Formula & Space group & System & Functional & Remark & Result \\
\hline
product complex of the gas-phase ligand exchange Ru(acac)2(CO)2 + SiH(CH3)3 → RuH(acac)(CO)2 + Si(CH3)3(OC(CH3)(CHC(CH3)(O))) & - & singlet; acac: acetylacetonate & ωB97X-D3(BJ) & - & S − ΣS(free reactants) at 298 K, 1 bar -176.7 J/(mol K); q_Hirshfeld (first reactant fragment) -0.09 e \\
near-interface dangling-bond defect on a Si atom bonded to three O atoms, in SiO₂ on (001) silicon (model 3) & - & 3.6 Å into the amorphous SiO2 from interface 2, total charge 0, reaction: Si• + H2O → Si-OH + H & r²SCAN+rVV10 & one path at one site in one model; the bonds that change differ from those named; the products have a lower arrangement; not checked against measurements & reverse barrier 0.67 eV \\
a-In–Ga–Zn–O with cation ratio In:Ga:Zn = 3:2:1 & - & O atom (neighbours Ga at 1.91 Å (which has 3 O), In at 2.20 Å (6 O), In at 2.25 Å (6 O), In at 2.27 Å (6 O); 2.53 Å from the defect) at an O vacancy with one H 2.0 Å away (charge -1; as H on metal; the missing O was bonded to 3 In and 1 Ga; the metals nearest to the vacant site are Ga at 1.8 Å, In at 1.8 Å, In at 2.2 Å, In at 2.4 Å and Ga at 3.8 Å) & r²SCAN & such values missed their lab check; a learned potential made the glass; it may ionize in a larger cell; metals trap two of the electrons, and in HSE06 such forms are almost never as stable as charge +1; the sign means little, as η is near 1 & ¹⁷O C_Q 1.64 MHz; asymmetry parameter of the nuclear quadrupole interaction 0.86 \\
SrZrO₃ perovskite (1 Y replacing Zr, 1 H interstitial, 8-f.u. cell) & - & most favorable arrangement found, cell and ions relaxed, space group P1, pseudo-cubic axes with a ≤ b ≤ c, monodomain fixed-strain response at 0 K & GGA-PBEsol & not checked against measurements; the cell is polar, so this may be a frozen ferroelectric's response & large-signal εr (E ∥ c, ±1 MV/cm) 38.8; P_ind (1 MV/cm, c axis, stiffer polarity) 3.30 μC cm⁻²; stored energy density at 1 MV/cm along c (stiffer field polarity) 1.64 J/cm³; field-induced polarisation along c at 1 MV/cm, softer sense 3.41 μC cm⁻²; U_stored (E = 1 MV/cm, E ∥ c, softer polarity) 1.71 J/cm³ \\
orthorhombic HfO₂ (hafnium oxide) & #29 & Mg_{Hf}–Hᵢ center, charge -1, C1 symmetry, local vibrational mode: the highest of 2, mainly a stretch of O-H & r²SCAN & - & proportion of the vibrational mode's kinetic energy localised on the hydrogen of the defect 0.94; fraction of the mode's kinetic energy on one O atom 0.97 Å from the defect H atom 0.06 \\
vacancy-compensated Ga-doped Pca2₁ Hf₀.₂₅Zr₀.₇₅O₂, Ga on 6.25% of cation sites and vacancies on 1.56% of O sites & - & zero stress, single Zr₂₃Hf₇Ga₂O₆₃ SQS, lowest-energy unconstrained switching path found, 32 f.u. reversed & HSE06 on r²SCAN+rVV10 geometries & - & computed band gap (at the transition state) 5.1 eV \\
one S atom on free-standing pristine graphene & - & - & HSE06-D3(BJ) on r²SCAN+rVV10 geometries & barely checked against measurements & Eb (most stable site, vs. free atom, positive when bound) 0.53 eV \\
alpha-quartz SiO2 & P3221 & Sc on Si's site, in the growth that favours it most, with chemical potentials relative to the elements of -8.22 eV for Sc and -6.86 eV for Si & r²SCAN with HSE06 band edges & not converged with the cell's size; not checked against measurements & ΔEf(q = +1) with the Fermi energy at the VBM 2.99 eV \\
amorphous In2O3 & - & O atom (bonded to 3 In at 2.09 to 2.18 Å), defect-free, quenched sample 5 & HSE06 on r²SCAN geometries & such values missed their lab check; a learned potential made the glass & ¹⁷O C_Q 4.05 MHz \\
an antiparallel bilayer of H-WTe2 on GaS in AbbA AcA stacking & - & sites lettered from the bottom, anions in capitals, strained to a common lattice & rev-vdW-DF2 & not checked against measurements & potential step (top vacuum minus bottom vacuum) 3.3 mV \\
Si substituting for Hf near the interface of orthorhombic-phase Hf₀.₅Zr₀.₅O₂(100) on amorphous SiO₂ & - & distance to interface 1 = 0.1 Å, in a-SiO₂, O coordination number 6 & HISS & one site in one model; shallow levels aren't counted; includes a wider rearrangement of the stack & lowest-formation-energy charge state at the VBM of orthorhombic Hf₀.₅Zr₀.₅O₂ 0.00 e; preferred charge state with EF at the bottom of the conduction band of orthorhombic Hf₀.₅Zr₀.₅O₂ -2 e \\
bare W(110) & - & Cl atom (bonded to 3 W of the surface; one of 2 alike) of the adsorbed product of the step WCl4* → WCl3* + Cl* (earlier: WCl5 dissociates at its bond to Cl), coverage 0.88 per nm² & PBEsol ΔSCF on r²SCAN+rVV10 geometries & its lab check passed, but had no case like this; the product may have lower forms & Cl 2p3/2 BE (vs. EF, one-point calibration to experiment) 199.66 eV \\
transition state of the gas-phase abstraction Al(N(CH3)2)3 + CH3 → Al(CH3NCH2)(N(CH3)2)2 + CH4 & - & on the doublet potential energy surface & ωB97X-D3(BJ) & - & absolute frequency of the imaginary mode 1464 cm^-1; q_Hirshfeld (first reactant fragment) 0.06 e; α minus β electron population on the first reactant's atoms 0.45 \\
amorphous oxide of In and Zn in the atomic ratio 2:1 & - & O atom (bonded to 3 In and 1 Zn; to 2 In and 2 Zn without the defect; 2.19 Å from the defect) at an O vacancy (charge +2; the missing O was bonded to 2 In and 2 Zn; nearest metals Zn at 2.0 Å, In at 2.2 Å, Zn at 2.3 Å, In at 2.4 Å and In at 3.6 Å) & HSE06 on r²SCAN geometries & such values missed their lab check; a learned potential made the glass; includes a lasting rearrangement of the glass & ¹⁷O C_Q -3.32 MHz \\
O vacancy near the amorphous HfO₂/amorphous SiO₂ interface (model 2) & - & 5.3 Å into the amorphous SiO2 from interface 1, total charge 0, reaction: Si-Si + H2 → Si-H + H-Si & RPBE & one path at one site in one model; not checked against measurements & ETS − EIS 1.79 eV; reverse barrier 2.62 eV; ΔE = E_final − E_initial -0.83 eV \\
uncovered (0001) face of ruthenium & - & band of the antisymmetric deformation of CH3 bonded to N (2 modes per cell) at the reacting site after the step NMe2* → NMe* + CH3* (earlier: NMe2 is adsorbed alone), cell area 1.0 nm² & GGA-PBEsol & such values missed their lab check in r2SCAN+rVV10; the product may have lower forms & harmonic vibrational frequency (intensity-weighted average) 1385 cm^-1 \\
monoclinic ZrO₂ & #14 & La_{Zr}–V_{O} center, charge 0, spin 1/2, on the O site with 3 Zr at a mean 2.09 Å, about C1 symmetry, nucleus: O with 4 Zr at 2.16 to 2.31 Å, 5.65 Å from the atom with the most spin & HSE06 & - & isotropic part of the ¹⁷O hyperfine tensor -18.1 MHz; ¹⁷O dipolar hyperfine coupling T (A∥ = a_iso + 2T) -1.87 MHz; nuclear quadrupole coupling constant of ¹⁷O -0.94 MHz; nuclear quadrupole coupling asymmetry η 0.31; Voronoi spin population of the atom 0.014 electrons; l = 0 projected spin population in the atom's PAW sphere 0.002 electrons \\
amorphous oxide of In and Ga in the atomic ratio 1:1 & - & O atom (of a hydroxyl; neighbours Ga at 1.83 Å (which has 4 O), In at 2.16 Å (6 O), In at 2.26 Å (7 O); H at 1.110 Å; 1.11 Å from the defect) at interstitial H (charge +1; as a hydroxyl; nearest metals Ga at 2.4 Å, Ga at 2.5 Å, In at 2.6 Å, In at 2.6 Å and In at 2.7 Å) & r²SCAN & such values missed their lab check; a learned potential made the glass & ¹⁷O C_Q -1.91 MHz; asymmetry parameter of the nuclear quadrupole interaction 0.61 \\
α-Al₂O₃ & #167 & Y_{Al}–Y_{Al} center, charge +2, spin 1, about C1 symmetry, nucleus: O with 3 Al at 1.89 to 2.01 Å and 1 Y at 2.52 Å, 7.33 Å from the atom with the most spin & HSE06 & - & ¹⁷O HFC principal value Aii (lowest in magnitude) 24.6 MHz; ¹⁷O HFC principal value Aii (second largest in magnitude) 24.7 MHz; principal component of A(¹⁷O) with the largest absolute value -121 MHz; core-polarization contribution to the ¹⁷O isotropic hyperfine coupling constant 41.1 MHz \\
the reaction Co(Me-amd)2* → Co(Me-amd)* + Me-amd* on Si-terminated CoSi2(111) precovered with 5.4 CH3 per nm² & - & 1.49 nm² cell, Me-amd: N,N'-dimethylacetamidinate & r²SCAN+rVV10//rev-vdW-DF2 & the same calculation in rev-vdW-DF2 missed its lab check on clean surfaces' barriers; the barrier may be far too high, as the path may not begin at the reactant's lowest pose; the surface itself rearranges; the barrier may be far too high, as the top wasn't joined to the reactant; no saddle, as the path falls straight to the products; may be bound too weakly, as this method favours another spin & apparent barrier along the proposed path, referenced to the gas-phase reactant -2.61 eV \\
4H-SiC & - & point defect K_{C}, 4H, C(h) site, charge state +1, 2 unpaired electrons, free-carrier scattering neglected, defect concentration 1×10²⁰ cm⁻³, directionally averaged & PBEsol (partly with r²SCAN force constants) + T-matrix and Boltzmann transport & the same calculation in r2SCAN missed its lab check on dopants that give free carriers; the defect's scattering is probably a little low; leaves out scattering by the defect's spin or reorientation; from a small supercell, whose images affect the defect strongly; sensitive to a small gap between the defect's levels & κ_lat at 300 K with boundary scattering (L = 20 nm) 22.8 W/(m·K); κ_lat at 300 K with boundary scattering (L = 100 nm) 46.3 W/(m·K); κ_lat at 300 K with boundary scattering (L = 1000 nm) 75.8 W/(m·K) \\
hydrogen-covered InN(0001̄) & - & reaction GaH(g) + H* → GaH2* (insertion in a surface bond) at a surface N atom, H adatoms at 0.75 per surface atom, 1.30 nm² cell & transition-state theory on rev-vdW-DF2//r²SCAN+rVV10 & not checked against measurements & log₁₀ of the rate of crossing the barrier from the gas, per free site, in s⁻¹, at p = 1 Torr and T = 550 °C 4.5; log₁₀ of the rate of crossing the barrier from the gas, per free site, in s⁻¹, at p = 1 Torr and T = 700 °C 4.3; log10 of the rate coefficient in s⁻¹ for crossing the barrier out of the adsorbed state at 400 °C 4.7; log10 of the rate coefficient in s⁻¹ for crossing the barrier out of the adsorbed state at 550 °C 6.2; log10 of the rate coefficient in s⁻¹ for crossing the barrier out of the adsorbed state at 700 °C 7.3 \\
initially bare rutile GeO2(110), after replacing 5.6 O per nm² by 2 Br each & - & 1.07 nm² cell & r²SCAN+rVV10 & a rebuilt layer, which a real surface needn't reach; from a provisional projection; sensitive to the slab's thickness & average Br–Ge ICOHP of added Br bonded to 1 Ge -6.38 eV; avg. Br-Ge bond order from ICOBI, added Br on 1 Ge 0.92 \\
cubic Ta & #229 & F atoms randomly occupying interstitial sites, 12.0 defects per 100 lattice sites & LDA on PBEsol geometries & not fully relaxed & Fermi-level DOS per atom 0.88 states/(eV atom) \\